Simulation summary

gas-phase ion-pair formation e⁻ + AlCpH2 → AlH2⁺ + Cp⁻ + e⁻; r2SCAN-D4//ωB97X-D3(BJ) (remark: not checked against measurements); 0 K thermochemical threshold energy: 8.85 eV
the aqueous oxidation of the Si-Si bond of SiH2-SiH2 in the ring SiH2(SiH2)3 (a cluster model of amorphous silicon) by H2O2, 3 further explicit waters, etchant at 1 mol/L, one-step oxidation; DLPNO-CCSD(T)/CBS//B3LYP-D4 plus ωB97M-V/SMD solvation (remark: this method missed its lab check); G(reactant complex) − G(separated reactants) at 25 °C: 30.8 kJ/mol; Gibbs energy of the transition state relative to the separated reactants (2 Si-O bonds form, Si-Si breaks, O-O breaks and 3 H transfers, 25 °C): 114.7 kJ/mol; Gibbs free energy change from the separated reactants to the product complex at 25 °C: -505.7 kJ/mol
gas-phase reaction PdCp(allyl) + HF → PdCpF + propene; transition-state theory on CCSD(T)//PBE0-D3(BJ) (remark: not checked against measurements; the saddle lies below the separated products; a ground state's spin is unsure; the products need a change of spin; the barrier from the reactants' complex may be much higher); log10 of the reaction frequency per molecule (s⁻¹) in 100 Pa of co-reactant at 200 °C: -8.7; log10 of the reaction frequency per molecule (s⁻¹) in 100 Pa of co-reactant at 300 °C: -6.6; log10 of the reaction frequency per molecule (s⁻¹) in 100 Pa of co-reactant at 400 °C: -5.2
regular Si-Si bond with added 2 F near the interface of SiO2 on Si(001), 0.2 Å into the amorphous SiO2 from interface 2; HISS (remark: one site in one model; shallow levels aren't counted); charge state stable for all Fermi levels in the Si band gap: 0.00 e
oxygen vacancy in amorphous indium–gallium–zinc oxide (In:Ga:Zn atomic ratio 1:2:1), 171-atom sample no. 8, Fermi level at the conduction band minimum, against ½O2; DD-PBE0 (remark: a learned potential made the glass; not checked against measurements; corrected for the glass's own relaxation); site-minimum formation energy, charge +2: 3.76 eV
gaseous InH2⁻, singlet, anion of: indium dihydride; ωB97X-D3(BJ); harmonic vibrational frequency of mode 1 of 3 (ascending order): 694 cm⁻¹; harmonic vibrational frequency of mode 2 of 3 (ascending order): 1272 cm⁻¹; harmonic vibrational frequency of mode 3 of 3 (ascending order): 1276 cm⁻¹
Ge (germanium), substitutional Mn atom (MnGe), in its lowest form at each charge; hybrid DFT (HSE06); trace of the relaxation volume tensor for q = -2, E_F at the VBM: 9.2 Å3; relaxation volume (charge state -2, electron reservoir at the CBM): -7.0 Å3; sensitivity of the defect formation energy to biaxial tensile strain in the (001) plane, charge state -2, electron chemical potential at the VBM: -54 meV/%; strain derivative of the defect formation energy under uniaxial tension along [110], charge state -2, Fermi level at the VBM: -27 meV/%
Y–O bond cleavage in Y(OH)F(H2O)-OY(OH)2(H2O) (a cluster model of Y2O3) by HF2⁻ in aqueous solution, 3 further explicit waters, etchant at 1 mol/L, a path on which the metal first binds the new group; ωB97M-V/SMD//B3LYP-D4 (remark: this method missed its lab check; no saddle was found, so a constrained structure stands in for it; includes the metal's uptake of water; the metal may hold too few waters; forms with a further bridge, which can be much lower, were left out); relative electronic energy of TS3 (Y-O scission, separated reactants set to zero): -179.8 kJ/mol
β-trisilicon tetranitride [P63/m], Ti replacing Si (TiSi), neutral, averaged over directions; HSE06 (partly with r2SCAN force constants) + T-matrix and Boltzmann transport (remark: the same calculation in r2SCAN missed its lab check; this method makes the pure crystal's conductivity far too high; a defect's relative effect may be much too large); number density of defects degrading the 300 K lattice thermal conductivity by 10%: 7.8e+18 cm⁻³; number density of defects degrading the 300 K lattice thermal conductivity by 50%: 1.2e+20 cm⁻³
bare (0001) face of ruthenium, reaction PhNMe2 → C8H10N* + H* (by C-H scission; PhNMe2 = N,N-dimethylaniline), 1.01 nm² cell, gas at 10 Pa; transition-state theory on optB88-vdW//r2SCAN+rVV10 (remark: r2SCAN+rVV10 missed its lab check on sticking probabilities; assumes that the H is carried off); log10(net TOF / s⁻¹) at 150 °C, without competing reactions: 4.2; log10(net TOF / s⁻¹) at 250 °C, without competing reactions: 4.3; log10(net TOF / s⁻¹) at 350 °C, without competing reactions: 4.3; log10(net TOF / s⁻¹) at 450 °C, without competing reactions: 4.3
an adlayer of AlF on Al/Co-terminated CoAl(110), 0.91 nm² cell; r2SCAN+rVV10//rev-vdW-DF2 (remark: not checked against measurements; the surface itself rearranges; the slab's lower magnetic state isn't used); mean adsorption energy (per adsorbate, negative for favorable adsorption) at a surface density of 15.4 nm⁻²: -2.53 eV
gas-phase reaction e + CrOF2 → CrOF + F⁺ + 2e; B2GP-PLYP-D3(BJ)//ωB97X-D3(BJ) (remark: not checked against measurements; spin-contaminated); 0 K thermochemical threshold energy: 22.33 eV
substitutional C on Si sites at the Σ11 (113)[1-10] symmetric tilt grain boundary of fluorite-type NiSi2, one solute atom per 0.72 nm²; RPBE (remark: not checked against measurements; the solute relaxes over 1 Å off that site); segregation energy at the most stable site, relative to a substitutional site in bulk NiSi2 (negative = favorable segregation): -1.82 eV
H at an interstitial site in amorphous InGaZnO4 formed by cooling at 3 K/ps, mean over O sites bonded to 1 In + 1 Ga + 2 Zn; DFT (r2SCAN) (remark: a learned potential made the glass; not checked against measurements); ΔE relative to the O-site average, q = +1: 0.12 eV
isolated neutral Ne–Si atom pair, lowest electronic state found; scalar-relativistic r2SCAN; HOMO level at 0.1 Å separation: -1.21 eV; HOMO level at 0.125 Å separation: -2.09 eV; HOMO level at 0.15 Å separation: -3.96 eV; HOMO level at 0.2 Å separation: -8.49 eV; HOMO level at 0.25 Å separation: -8.89 eV; HOMO level at 0.3 Å separation: -8.17 eV
WSi2 (tungsten silicide) [I4/mmm], Ta replacing Si (TaSi), rich limits set by the pure elements or spontaneous vacancies, ignoring other compounds; PBEsol on r2SCAN geometries (remark: not checked against measurements; may not be converged with the cell's size); solution energy of Ta under W-rich conditions, relative to bulk Ta: 2.12 eV; solution energy of Ta under Si-rich conditions, relative to bulk Ta: 2.79 eV
gas-phase dissociative ionization e⁻ + OsMe4 → OsMe3 + CH3⁺ + 2 e⁻; r2SCAN-D4//ωB97X-D3(BJ) (remark: not checked against measurements); 0 K thermochemical threshold energy: 13.04 eV
Heusler MgNi2Sn, (001) top surface, current in that plane and perpendicular to [110], single crystal with fully diffuse surfaces; r2SCAN + a Boltzmann size-effect model (remark: not checked against measurements; its bulk resistivity comes from a calculation that missed its lab check); thin-film resistivity at 295 K and 5 nm thickness: 19.6 micro-ohm cm; thin-film resistivity at 295 K and 10 nm thickness: 14.6 micro-ohm cm; thin-film resistivity at 295 K and 20 nm thickness: 11.6 micro-ohm cm
a-HfO2 (6.7 OH/nm²), reaction [CH3S]* + HfCp(NMe2)3 → NMe2* + [CH3S]Hf(C5H5)(NMe2)2 (HfCp(NMe2)3 = (cyclopentadienyl)tris(dimethylamido)hafnium) at a full inhibitor layer of methanethiol (bound by MeSH + OH* → CH3S* + H2O; 3.3 per nm²), 1.19 nm² cell, gas at 10 Pa; transition-state theory on r2SCAN+rVV10 (remark: not checked against measurements; from a constrained structure, not a true saddle; one patch of a glass that a learned potential made; the true top may be higher; with estimated vibrations); activation energy of the reaction from the adsorbed state, from the local Arrhenius slope at 250 °C: 0.58 eV; log10 of the frequency factor for reaction of the adsorbed molecule in s⁻¹ at 250 °C: 8.1; log10 k_fwd (k_fwd in s⁻¹, adsorbed reactant) at 250 °C: 2.5; log10 of the rate constant of the reverse reaction in s⁻¹ at 250 °C: 8.0; log10 of the reactive sticking coefficient at 250 °C: -7.8
bare (111) face of copper, reaction HfCp2Me2 → C12H15Hf* + H* (by C-H scission; HfCp2Me2 = bis(cyclopentadienyl)dimethylhafnium), 0.88 nm² cell; r2SCAN+rVV10 (remark: this method missed its lab check on barriers); activation barrier from the adsorbed state: 1.18 eV; ΔE_TS (vs. separated reactants): 0.25 eV
gas-phase reaction MoOF4 + SiH4 → Mo(O)HF3 + SiH3F; transition-state theory on ωB97M(2)//PBE0-D3(BJ) (remark: not checked against measurements); log10 of the reaction frequency per molecule (s⁻¹) in 100 Pa of co-reactant at 200 °C: -7.2; log10 of the reaction frequency per molecule (s⁻¹) in 100 Pa of co-reactant at 300 °C: -5.4; log10 of the reaction frequency per molecule (s⁻¹) in 100 Pa of co-reactant at 400 °C: -4.1
rutile SnO2 [P42/mnm], F on O's site next to Zn on Sn's site, charge -1, atom: Sn with 5 O at 1.99 to 2.09 Å and 1 F at 2.13 Å, 2.1 Å from the defect; DFT (r2SCAN); ground-state q_Bader(Sn): 2.59 e; Δq_Bader(Sn) relative to the pristine bulk: 0.01 e
gas-phase DEA reaction MoSF4 + e⁻ → MoSF3⁻ + F; PBE0-D3(BJ)//ωB97X-D3(BJ) (remark: not checked against measurements); 0 K thermochemical threshold energy: 1.72 eV
elementary step AlCl2* + CuCl* → AlCl3* + Cu* on Al-terminated θ-CuAl2(001); r2SCAN+rVV10//rev-vdW-DF2 (remark: this method puts whole depositions too far uphill; the surface itself rearranges); energy change of the surface reaction, each species adsorbed on its own: -0.13 eV